Computed values

Calculations on Cs12BiSb3 (cesium bismuth antimonide) (Pm-3m, cubic) with PET-OMAD-S+D3(BJ) (machine-learned potential) yield a highest zone-centre vibration of the computed cell of 82.40 cm⁻¹. Calculations on Sb4Se3Te2S (Pm, monoclinic) with DFT-LDA yield a highest zone-centre vibration of the computed cell of 221.0 cm⁻¹ and an energy of mixing from Sb4Se3Te3 and Sb4Se3S3 in the P2/m structure of 19.43 meV/atom. Calculations on a sheet of AlN with PET-OMat-S (machine-learned potential) yield a highest zone-centre vibration of the computed cell of 862.9 cm⁻¹. Calculations on Rb3NaH4 (rubidium sodium hydride) (Pm-3m, cubic) with DFT (PBE) yield a highest zone-centre vibration of the computed cell of 646.1 cm⁻¹. Calculations on Ba4F4I3Cl (I4mm, tetragonal) with DFT (PBEsol) yield a highest zone-centre vibration of the computed cell of 287.4 cm⁻¹ and an energy of mixing from BaFI and BaFCl in the P4/nmm structure of 17.81 meV/atom. Calculations on In3GaO6 (indium gallium oxide) (R3, rhombohedral) with DFT (PBEsol) yield a highest zone-centre vibration of the computed cell of 607.9 cm⁻¹ and an energy of mixing from In2O3 and Ga2O3 in the R-3c structure of 19.14 meV/atom. Calculations on MoW2S6 (molybdenum tungsten sulfide) (Cm, monoclinic) with PBE+D3(BJ) yield a highest zone-centre vibration of the computed cell of 446.3 cm⁻¹ and an energy of mixing from MoS2 and WS2 in the R3m structure of -2.251 meV/atom. With PET-OMAD-S (machine-learned potential), we obtain for Sn4Ge10SiC (Pm, monoclinic) a highest zone-centre vibration of the computed cell of 501.2 cm⁻¹. With SevenNet-l3i5 (machine-learned potential), we obtain for HfTi3S2O6 (C2/m, monoclinic) a highest zone-centre vibration of the computed cell of 720.8 cm⁻¹. With PET-OMat-S (machine-learned potential), we obtain for InAl3As4 (indium aluminum arsenide) (P-43m, cubic) a highest zone-centre vibration of the computed cell of 350.9 cm⁻¹. Calculations on Sn5GeSi2 (I-42m, tetragonal) with GFN1-xTB (tight binding) yield a highest zone-centre vibration of the computed cell of 342.3 cm⁻¹ and an energy of mixing from Ge3Si and Sn3Si in the P-4m2 structure of -95.89 meV/atom. With SevenNet-0 (machine-learned potential), we obtain for BaSrHfTiO6 (I-4) a highest zone-centre vibration of the computed cell of 784.3 cm⁻¹. Calculations on ZrTaC2 (zirconium tantalum carbide) (P4/mmm, tetragonal) with optB88-vdW yield a highest zone-centre vibration of the computed cell of 634.6 cm⁻¹. With DFT (PBE), we obtain for CuAgBr2 (copper silver bromide) (P-4m2, tetragonal) a highest zone-centre vibration of the computed cell of 140.9 cm⁻¹. With MACE-MPA-0+D3(BJ) (machine-learned potential), we obtain for KBiO3 (R-3c) a highest zone-centre vibration of the computed cell of 654.1 cm⁻¹. With MACE-MPA-0 (machine-learned potential), we obtain for ZrTiO2 (zirconium titanium oxide) (P321, trigonal) a highest zone-centre vibration of the computed cell of 541.2 cm⁻¹ and an energy of mixing from TiO and ZrO in the P-62m structure of 28.98 meV/atom. With DFT (PBE), we obtain for indium nitride (F-43m, cubic) a highest zone-centre vibration of the computed cell of 540.1 cm⁻¹. With MACE-MPA-0 (machine-learned potential), we obtain for Sr2HfSnO6 (strontium hafnium tin oxide) (Pmna, orthorhombic) a highest zone-centre vibration of the computed cell of 776.5 cm⁻¹. Calculations on VNbO5 (vanadium niobium oxide) (Pmc21, orthorhombic) with MACE-MPA-0+D3(BJ) (machine-learned potential) (remark: doubtful: it relaxed to a cell whose proportions differ from the given one's by over 8%) yield a highest zone-centre vibration of the computed cell of 929.4 cm⁻¹. With SevenNet-l3i5 (machine-learned potential), we obtain for Sr2CuNi3As4 (C222) a highest zone-centre vibration of the computed cell of 191.4 cm⁻¹ and an energy of mixing from SrNi2As2 and SrCu2As2 in the I4/mmm structure of 6.172 meV/atom. With PET-OMat-S (machine-learned potential), we obtain for LiMgAg2 intermetallic (P4/mmm, tetragonal) a highest zone-centre vibration of the computed cell of 304.2 cm⁻¹. With MACE-MPA-0 (machine-learned potential), we obtain for Ta2NbVO10 (tantalum niobium vanadium oxide) (Pm, monoclinic) a highest zone-centre vibration of the computed cell of 951.9 cm⁻¹ and an energy of mixing from Ta3NbO10 and NbV3O10 in the Pm structure of -0.144 meV/atom. With MACE-MPA-0 (machine-learned potential), we obtain for InGaSc2O6 (indium gallium scandium oxide) (Cm, monoclinic) a highest zone-centre vibration of the computed cell of 670.6 cm⁻¹. Calculations on scandium niobate (Cmmm, orthorhombic) with DFT (PBEsol) yield a highest zone-centre vibration of the computed cell of 795.7 cm⁻¹.